According to r2SCAN on r2SCAN+rVV10 geometries, a surface W atom (bonded to 10 W, and to S of the adsorbate; level with the adsorbate-free surface's top heavy atom; one of 3 alike) beside reacted SOCl2 (split into S (on W), O (on W) and 2 × Cl (on W)) on bare W(110) (coverage 0.88 per nm²) (remark: other products may be lower) has a ground-state QTAIM charge of W of 0.14 e, a q_Bader(W) with the core hole (hole charge included) of -0.44 e and a full span of initial-state W 4f7/2 XPS shifts within the set of like atoms (highest − lowest) of 0.16 eV.